Calculated properties

formula & symmetry & system & method & remark & result \\
\hline
bare β-Ga2O3(010) & - & ordered monolayer of the thiol C12H26S (R-SH → RS* + H*, R = dodecyl, H* on a surface anion), 4.37 molecules per nm², 3 per cell & rev-vdW-DF2 & this kind of calculation missed its lab check; includes a rearrangement of the surface & z_max(molecules) − z_max(uncoated surface), excluding H atoms 13.8 Å \\
amorphous Ga-Zn oxide (Ga:Zn = 1:5) & - & O atom (bonded to 4 Zn; 3.81 Å from the defect) at interstitial H (charge -1; as a hydroxyl; nearest metals Ga at 2.4 Å, Zn at 2.4 Å, Zn at 2.8 Å, Zn at 3.0 Å and Zn at 3.1 Å) & LAK on r2SCAN geometries & such values missed their lab check; a learned potential made the glass; metals trap two of the electrons, and in HSE06 such forms are almost never as stable as charge +1; includes a lasting rearrangement of the glass; the sign means little, as η is near 1 & ¹⁷O NMR quadrupolar coupling parameter C_Q 2.46 MHz \\
HF-assisted oxidation by H2O2 in water of the Ge-Si bond in a GeH(SiH3)(OH)-SiH3 cluster representing SiGe & - & 3 further explicit waters, etchant at 1 mol/L, its parts already together, multistep oxidation & ωB97M-V/SMD//B3LYP-D4 & this method missed its lab check & reactant-complex free energy at 25 °C, referenced to the free reactants 20.9 kJ mol⁻¹; ΔG_TS1 vs. isolated reactants (Si–F bond making plus 2 H transfers, T = 25 °C) 63.3 kJ mol⁻¹; free energy ΔG_int at 25 °C of the reaction intermediate prior to bond scission relative to the free reactants 16.0 kJ mol⁻¹; Gibbs energy of the second transition state relative to the separated reactants (Ge-O forms, Si-O forms, Ge-Si breaks, O-O breaks and 2 H transfers, 25 °C) 76.5 kJ/mol; relative Gibbs energy of the post-reaction complex (25 °C, separated reactants as zero) -437.4 kJ mol⁻¹ \\
interstitial H near the interface of Si3N4 on GaN(1-100) & - & 4.6 Å into the amorphous Si3N4 from interface 2, bonded to 1 N at charge +1, bonded to 1 Si at charge -1 & r²SCAN & one site in one model; shallow levels aren't counted & equilibrium defect charge state across the full band gap of GaN 1 e \\
O/W(110) (2×1), 0.5 ML in threefold hollow sites & - & band of the torsion of CH3 bonded to N (mixed with the W-N stretch of N bonded to two C and two W; one mode per cell) at the reacting site after the step SiMe3(NMe2) → SiMe3* + NMe2*, 1.1 nm² cell & r2SCAN+rVV10 & such values missed their lab check in r2SCAN+rVV10; the product may have lower forms; less sure, as it couples to atoms that were held & harmonic frequency ω 340 cm^-1; harmonic band position after H → D exchange 293 cm^-1 \\
the reaction TiCpCl3* + SiH3* → TiCpCl2* + SiH3Cl* on Si-terminated C49-TiSi2(021) (axes a < c < b) & - & - & harmonic transition-state theory on RPBE//rev-vdW-DF2 & the surface itself rearranges; only an estimate, as no saddle converged & log10 of the reverse reaction rate per site in s⁻¹ at unit coverages and 300 °C -0.5 \\
monoclinic (P21/c) ZrO2 with Ca on 6.25% of the cation sites and Ta on 12.5% of the cation sites & - & stress-free, one quasi-random Zr26Ta4Ca2O64 cell & r2SCAN+rVV10 & - & calculated density 6.251 g/cm3; effective phonon frequency of the polar modes 342 cm^-1 \\
amorphous indium gallium oxide with an atomic In:Ga ratio of 1:5 & - & Ga atom (bonded to 5 O; 3.00 Å from the defect) at an O vacancy holding two H (charge 0; as two H on metals; the missing O was bonded to 1 In and 2 Ga; nearest metals Ga at 2.0 Å, In at 2.0 Å, Ga at 2.4 Å, Ga at 3.0 Å and Ga at 3.2 Å) & HSE06 on r2SCAN geometries & such values missed their lab check; a learned potential made the glass & quadrupole interaction constant C_Q of the ⁷¹Ga nucleus 43.5 MHz \\
interstitial H near the SiO2/GaN(1-100) interface & - & 3.3 Å into the amorphous SiO2 from interface 1, bonded to 1 O at charge +1, bonded to 1 Si at charge -1 & r²SCAN & one site in one model; a metastable level in HSE06; the same calculation in HSE06 missed its lab check & (0/-1) charge transition level above the VBM of GaN 0.99 eV \\
reaction Cu(CH3C(O)CHC(CH2)O)(P(CH3)3)* → Cu(P(CH3)3)* + CH3C(O)CHC(CH2)O* on Al/Cu-terminated η2-CuAl(001) (axes b < c < a) & - & - & r2SCAN+rVV10//rev-vdW-DF2 & the same calculation in rev-vdW-DF2 missed its lab check; a bond is so stretched that an adsorbate may be little more than its pieces & Ea from the adsorbed reactant 0.20 eV \\
NiAl3 & Pnma & cementite-type structure, axes c < a < b, in tension along [001], other stresses relaxed & r²SCAN & this method missed its lab check & tensile σ_ideal (first true-stress peak) 11.7 GPa; ratio of theoretical strength to Young's modulus (σth/E) 0.074 \\
clean Co(0001) & - & ordered monolayer of the alcohol C10H5F17O (R-OH → RO* + ½ H2, R = 1H,1H,2H,2H-perfluorodecyl), 2.72 molecules per nm², 1 per cell & rev-vdW-DF2 & not checked against measurements; uncertain by about 0.2 μB & coating-induced spin moment change of the ferromagnetic slab 0.0 μB per molecule \\
CH3 on Al/Sc-terminated Al3Sc(111) with preadsorbed Cp (3.0 nm⁻²) & - & 2.03 nm² cell & rev-vdW-DF2 & the surface itself rearranges; may include a further rebuilding of the surface & q_ads (Bader) -0.77 e; work-function difference between the surface with and without the adsorbate -0.01 eV; highest adsorbate normal-mode frequency (harmonic approximation) 2996 cm^-1 \\
tantalum(III) nitride & P-6m2 & (01-12) slab, WC-type structure, 16.3 Å slab, cut between atomic planes 0.42 Å apart, with N outermost on one side and Ta on the other, reconstructed in a cell of 2.94 × 11.69 Å, on the side cut with N outermost, for the Ta atom 0.77 Å below the outermost atom & r²SCAN & r2SCAN probably overstates the clean faces' magnetism & partial charge from Bader analysis 2.05 e; minimum Ta-N distance 1.922 Å; site-resolved magnetic moment 0.00 Bohr magnetons \\
dititanium nitride & P42/mnm & (0 0 1) slab, anti-rutile-type structure, 18.1 Å slab, relaxed in the 1×1 cell, cut between atomic planes 1.51 Å apart, with Ti and N outermost on both sides, for the N atom 1.38 Å below the outermost atom & r²SCAN & r2SCAN probably overstates the clean faces' magnetism & out-of-plane displacement Δz from the bulk site (positive outward) 0.09 Å; lateral atomic relaxation from the bulk-truncated position 0.00 Å; partial charge from Bader analysis -2.08 e; minimum N-Ti distance 2.063 Å; site-resolved magnetic moment 0.02 Bohr magnetons \\
cubic scandium sesquioxide & Ia-3 & Co_i & DD-RSH-CAM & a lower state may be missing; less sure for a partly filled d or f shell; a charge may not be stable; an unsure finite-size correction; the carriers may be the host's own; the host's gap may be too wide; this method missed its lab check & (+3/+5) transition level above the valence band 0.18 eV; (+3/+5) transition level below the conduction band 7.10 eV \\
monoclinic hafnium(IV) oxide & - & Lu_Hf, charge 0, spin 1/2, about C1 symmetry, nucleus: O with 3 Hf at 2.04 to 2.16 Å, 2.71 Å from the atom with the most spin & HSE & a lower, rearranged state exists & smallest-magnitude principal value of the ¹⁷O hyperfine tensor 0.79 MHz; ¹⁷O A-tensor eigenvalue of intermediate magnitude 1.27 MHz; largest-magnitude principal value of the ¹⁷O hyperfine tensor -35.9 MHz; core-polarization contribution to the ¹⁷O isotropic hyperfine coupling constant 10.4 MHz \\
Ge-Ge bond of the germanium cluster model Ge(GeH3)3-GeH3 undergoing oxidation by H2O2 plus NH3 in aqueous solution & - & 3 further explicit waters, etchant at 1 mol/L, its parts already together, one-step oxidation & ωB97M-V/SMD//B3LYP-D4 & this method missed its lab check; probably too high, as this functional overestimates saddles with a long O-O bond; ωB97M-V's barriers for Ge and SiGe are far above those from measured etch rates & largest free energy barrier at 25 °C measured from the reactants or any preceding minimum 140.1 kJ mol⁻¹; log10 of the pseudo-first-order Eyring rate constant per bond in s⁻¹ at 25 °C and 1 mol/L preassociated etchant -11.8 \\
wurtzite aluminium nitride & - & C_Al, net spin 1 μB at charge 0 and 0 μB at charge -1 & HISS & this method missed its lab check & (−1/0) acceptor level above the valence band 4.62 eV; (−1/0) acceptor level below the conduction band 2.00 eV \\
amorphous 5:1:3 indium-gallium-zinc oxide & - & metal with a share of the trapped electrons at an O vacancy (charge 0) & r2SCAN ΔSCF & not checked against measurements; a learned potential made the glass; some sites may ionize in a larger cell; some sites aren't minima in HSE06 & In 3d core-level shift (CLS) averaged over 22 In sites and referenced to the mean In binding energy in the defect-free film -0.26 eV; lowest In 3d chemical shift from the mean indium binding energy in the defect-free film (22 sites where the atom is indium) -0.69 eV; shift in In 3d core-electron binding energy (ΔCEBE) from the In average of the film without defects, maximum of 22 indium sites 0.15 eV; 1σ width of the In 3d core-level shift (CLS) distribution for the 22 sites where that species is In 0.24 eV; In 3d core-level shift (CLS) averaged over the 9 sites with 4 O as bonded neighbours and referenced to the mean In binding energy in the defect-free film -0.24 eV \\
amorphous indium zinc oxide with an atomic In:Zn ratio of 1:3 & - & H on metal at interstitial H (charge -1) & LAK on r2SCAN geometries & such values missed their lab check, which had only other elements; a learned potential made the glass; some sites may ionize in a larger cell; some sites aren't minima in HSE06; some sites include a lasting rearrangement of the glass; most sites probably have a lower form & ²H quadrupole coupling e²qQ/h (C_Q), average magnitude over 28 sites 0.058 MHz; min. absolute ²H QCC (C_Q, 28 sites) 0.027 MHz; ²H nuclear quadrupole coupling constant C_Q (absolute value, maximum over 28 sites) 0.091 MHz; ²H C_Q magnitude std. dev. (1σ, 28 sites) 0.014 MHz; site-averaged ²H quadrupolar coupling magnitude abs(C_Q) over 3 sites bonded to 1 In and 1 Zn 0.071 MHz; site-averaged ²H quadrupolar coupling magnitude abs(C_Q) over 4 sites bonded to 1 In and 2 Zn 0.052 MHz \\
orthorhombic Hf0.5Zr0.5O2 MIM structure (W(001) electrodes, O excess of 6.0 atoms/nm²) & - & O atom (bonded to 2 W at 1.99 to 2.11 Å and 1 Hf at 2.04 Å; 2.9 Å from the defect's centre; 1.3 Å outside the electrode's outer plane that the polarization points away from) at N on O's site (1.3 Å outside the electrode's outer plane that the polarization points away from) in a stack & PBEsol ΔSCF on r2SCAN geometries & atoms' shifts narrowly missed their lab check; one small model of the interface; the stack has a lower, rebuilt form & change in the same atom's O 1s binding energy on introducing the defect -0.12 eV; ΔEB^initial(O 1s) vs. the same atom without the defect -0.14 eV; final-state term of ΔEB(O 1s) relative to the same atom in the defect-free model 0.02 eV \\
clean Mo(110) & - & band of the bend of CH bonded to two C and two Mo (mixed with the C-C stretch of CH bonded to two C and two Mo; C-C stretch of CH bonded to two C and Mo; the 2nd highest in wavenumber of 7 such; one mode per cell) at the reacting site before the step C5H5* + H* → CpH (earlier: CpH dissociates at a bond to H), 1.1 nm² cell & rev-vdW-DF2 & not checked against measurements & out-of-plane IR intensity per cell 0.0 km/mol \\
SiO2 on 4H-SiC(0001) and (000-1) & - & O vacancy (charge +2; 2.7 Å into the amorphous SiO2 from the interface at the Si face (0001) of 4H-SiC; nearest its centre are Si at 1.3 Å, Si at 1.4 Å and O at 2.3 Å) in a stack & PBEsol on HSE06 geometries & atoms' shifts narrowly missed their lab check; one small model of the interface & defect-induced O 1s BE shift in the initial-state approximation (one atom, 2.7 Å from the defect center) 0.31 eV; defect-induced O 1s BE shift in the initial-state approximation (one atom, 3.2 Å from the defect center) 0.84 eV; defect-induced Si 2p BE shift in the initial-state approximation (one atom, 3.4 Å from the defect center) 0.31 eV; initial-state O 1s core-level shift (CLS) in binding energy due to the defect for a single atom at 3.5 Å from its centre (lower in value of 2 inequivalent sites there) 0.41 eV; defect-induced chemical shift of the oxygen 1s binding energy (initial state, one atom, higher-valued of 2 environments at 3.5 Å from the defect centre) 0.61 eV; defect-induced Si 2p BE shift in the initial-state approximation (one atom, 3.7 Å from the defect center) 1.42 eV \\
SiCl2F2* → SiClF2* + Cl* on Co/Si-terminated CoSi2(110) & - & - & optB88-vdW//rev-vdW-DF2 & not checked against measurements & reaction energy at infinite separation of the adsorbed species -0.77 eV \\
Nb_5/GaN(10-10) (clean surface) & - & lowest form found, unreacted with the surface & rev-vdW-DF2 & the same calculation in r2SCAN+rVV10 missed its lab check; a larger cell may hold a lower, longer shape; rests on an intact structure that is metastable against reacting with the surface & dissociation energy into adsorbed 3-atom and 2-atom clusters 1.51 eV \\
PtHCl(CO)2 + AlH3 → PtH2(CO)2 + AlH2Cl (gas-phase ligand exchange) & - & - & CCSD(T)//ωB97X-D3(BJ) & not checked against measurements & enthalpy change of the reaction at 298 K -119.1 kJ mol⁻¹ \\
gaseous Ta(NtBu)Cl & - & name: (tert-butylimido)chlorotantalum & CCSD(T)//ωB97X-D3(BJ) & not checked against measurements & ionization energy without geometry relaxation 7.10 eV; adiabatic ionization energy (AIE) 6.91 eV; vertical electron affinity 1.40 eV; adiabatic electron affinity (AEA) 1.78 eV; vertical detachment energy of the anion 2.02 eV \\
a-Al2O3/a-InGa3Zn2O8 stack & - & interstitial O (charge +1; spin moment 1 μB; 2.2 Å into the amorphous Al2O3 from the interface; nearest its centre are O at 0.0 Å, O at 1.3 Å and Al at 2.0 Å) in a stack & PBEsol on HSE06 geometries & atoms' shifts narrowly missed their lab check; one small model of the interface; includes a wider rearrangement of the stack & defect-induced chemical shift of the aluminum 2p binding energy (initial state, one atom, higher-valued of 2 environments at 3.2 Å from the defect centre) 0.39 eV; defect-induced O 1s BE shift in the initial-state approximation (one atom, 3.3 Å from the defect center) 0.18 eV; initial-state O 1s core-level shift (CLS) in binding energy due to the defect for a single atom at 3.4 Å from its centre (lower in value of 2 inequivalent sites there) 0.37 eV; defect-induced chemical shift of the oxygen 1s binding energy (initial state, one atom, higher-valued of 2 environments at 3.4 Å from the defect centre) 0.60 eV \\
diamond-cubic Ge & Fd-3m & I on Ge's site & DD-RSH-CAM & an unsure finite-size correction; spin-orbit coupling matters here, and is left out; a charge may not be stable; this method missed its lab check & (−1/0) acceptor level above the valence band 0.63 eV; (−1/0) acceptor level below the conduction band 0.08 eV \\
amorphous 1:4:1 indium-gallium-zinc oxide & - & O atom (bonded to 2 Ga and 1 Zn; 3.50 Å from the defect) at interstitial H (charge +1; as a hydroxyl; nearest metals Ga at 2.3 Å, In at 2.8 Å, Ga at 3.0 Å, Zn at 3.1 Å and Ga at 3.2 Å) & LAK on r2SCAN geometries & such values missed their lab check; a learned potential made the glass; includes a lasting rearrangement of the glass & ¹⁷O NMR quadrupolar coupling parameter C_Q 5.84 MHz \\
clean Pd(111) & - & C atom (in C2H5Zn; bonded to 2 H, C and Zn) of the adsorbed product of the step ZnEt2 → ZnEt* + Et*, coverage 0.95 per nm² & r2SCAN ΔSCF on r2SCAN+rVV10 geometries & not checked against measurements; the product may have lower forms & core-level C 1s binding-energy shift (relative to C bonded to 2 H, C and Zn in gaseous ZnEt2, after adding the adsorbate-free surface's work function) -1.31 eV; initial-state part of the C 1s shift (relative to C bonded to 2 H, C and Zn in gaseous ZnEt2, after adding the adsorbate-free surface's work function) 1.03 eV; final-state (screening) part of the C 1s shift (relative to C bonded to 2 H, C and Zn in gaseous ZnEt2, after adding the adsorbate-free surface's work function) -2.34 eV \\